First-principles data

PET-MAD-S 1.6 (machine-learned potential) gives Li4NbSnF12 (space group C2/m) a formation energy per atom of -3.13 eV/atom.
SevenNet-0 (machine-learned potential) gives P substituting for Te (site 1 of 2) in Cu2CdGeSTe3 (space group Cm) (1 in 12) a substitutional energy of 0.53 eV.
HSE06 gives the (1 1 0) surface plane of Ta2SnO6 (space group C2/m) (10.6 Å film) (remark: doubtful: the cells may differ in a second way, such as a distortion that only some of them made, so their differences needn't come from the stated change) a calculated band gap of 3.82 eV.
PET-OMAD-S (machine-learned potential) predicts that InGa5BAs7 (space group R3m) has an incompressibility of 67 GPa.
LDA predicts that the (1 1 0) surface plane of V2Ru2Ga (space group Cmcm) (8.9 Å film) has a vacuum work function of 3.72 eV.
vdW-DF-cx gives NiFe (space group P4/nmm) a calculated band gap of 0.00 eV.
DD-r2SCANH gives Se substituting for Si (site 2 of 2) in Y2Si2O7 (space group P21/m) (1 in 8) a calculated largest eigenvalue gap in the neighborhood of the Fermi level of 8.232 eV and a calculated E_gap (HOMO-LUMO) of 8.232 eV.
SevenNet-0 (machine-learned potential) gives Hg substituting for Ga (site 3 of 6) in Ga6AlP6As (space group R3m) (1 in 18) a substitutional energy of 1.33 eV.
r²SCAN gives Hf6Zr2N (space group Fm-3m) a volume per atom of 20.3 Å³/atom.
rVV10 gives a neutral Zr-on-I antisite defect (Zr(I)) in ZrIBr2 (space group Amm2) (32-atom cell) a DOS near EF (about ±0.4 eV) of 0.650 states/eV per atom.
PBEsol predicts that Rh substituting for Ni in L12 Ni3Fe (space group Pm-3m) (1 in 24) has a DOS near EF (about ±0.4 eV) of 0.886 states/eV per atom, a spin polarisation in the vicinity of the Fermi level of -51.34 % and a largest on-site spin moment of 2.867 Bohr magnetons.
PBEsol predicts that Cd substituting for Zn in BaZn2Bi2 (space group P-3m1) (1 in 12) has a DOS near EF (about ±0.4 eV) of 0.113 states/eV per atom.
r2SCAN+SOC gives Cd substituting for Mg (Cd(Mg)) in Mg2Pd8Zn (space group Cmmm) (1 in 6) (remark: doubtful: it includes the strain energy of another functional's geometry) a substitutional energy of 0.72 eV.
HSE06 gives Y2Sc6O (space group Fm-3m) a DOS near EF (about ±0.4 eV) of 1.185 states/eV per atom.
r2SCAN+D3(BJ)-ATM predicts that a neutral Zr vacancy (V(Zr)) in ZrNbB2 (space group Amm2) (28-atom cell) has a DOS near EF (about ±0.4 eV) of 0.418 states/eV per atom.
r²SCAN predicts that Bi substituting for Sr (Bi(Sr)) in Sr2CuO3 (distrontium copper trioxide) (space group Immm) (1 in 10) has a cell parameter a of 3.494 Å, a cell parameter along the b axis of 3.892 Å, a unit cell dimension c of 12.79 Å, an avg. dopant–NN distance (7 neighbors) of 2.510 Å and a change in average atomic volume of 0.161 %.
GFN1-xTB (tight binding) predicts that a neutral Ge vacancy (V(Ge)) (next to 3 C) in ordered Ge1.5Si2.5C3 (space group Cm) (42-atom cell) has a DOS near EF (about ±0.4 eV) of 0.232 states/eV per atom.
HISS+SOC predicts that the (0 1 0) surface plane of HgZn2Te3 (space group Imm2) (6.6 Å film) has an electron affinity (EA) of 3.37 eV.
PBEsol predicts that the (1 1 0) surface plane of Y4NbN5 (space group I4) (10.6 Å film) has an E_surf of 1.85 J m-2.
r²SCAN predicts that a neutral Ta vacancy (V(Ta)) (site 3 of 3) in Ta5Cr (space group Cmmm) (24-atom cell) has a DOS near EF (about ±0.4 eV) of 1.119 states/eV per atom.
PBEsol gives the (010) surface of RbO2 (space group C2/c) (4.5 Å film) a DOS near EF (about ±0.2 eV) of 1.682 states/eV per atom.
HSE03 gives Zn substituting for Pt in La4Pt (space group I4/m) (1 in 5) a DOS near EF (about ±0.4 eV) of 1.138 states/eV per atom.
PBEsol predicts that La5AgZn4 (space group P4/mmm) has a DOS near EF (about ±0.2 eV) of 1.054 states/eV per atom, a GH of 24.38 GPa, a Young's modulus E in the Hill approximation of 63.51 GPa, a second-order elastic constant C11 of 73.10 GPa, a second-order elastic constant C12 of 44.23 GPa and a second-order elastic constant C13 of 44.65 GPa.
rigid-ion Morse (force field) predicts that the (110) surface of LiAlO2 (space group I41/amd) (6.9 Å film) has an E_surf of 2.45 J m-2.
PBEsol+D3 predicts that SrAuP (space group P-6m2) has a DOS near EF (about ±0.2 eV) of 0.271 states/eV per atom and an average vF of 3.993 10⁵ m/s.
HSE06 gives the (11-20) surface of BaIrIn2 (space group R3m) (4.7 Å film) a DOS near EF (about ±0.2 eV) of 0.670 states/eV per atom.
PBEsol gives the (1 0 1) surface plane of VIr3In2 (space group P4/mmm) (8.4 Å film) an E_surf of 2.11 J m-2.
HLE17 predicts that Pt2Sn3 (space group P6_3/mmc) has a DOS near EF (about ±0.4 eV) of 0.354 states/eV per atom.
HSE06 predicts that a neutral Al vacancy (V(Al)) in Zn3Al (space group I4/mmm) (32-atom cell) has a DOS near EF (about ±0.4 eV) of 0.284 states/eV per atom.
r²SCAN predicts that the (10-10) surface of Mg3Ir2PdIn3 (space group P-62m) (13.3 Å film) has a DOS near EF (about ±0.2 eV) of 0.401 states/eV per atom.
PBEsol+D3(BJ) gives the (1 1 0) surface plane of LaUAs2 (space group P4/mmm) (11.8 Å film) a magnetization M of 0.63 Bohr magnetons per atom.
HSE06 gives PdTl2Br2Cl4 (space group I4/mmm) a formation energy per atom of -0.75 eV/atom.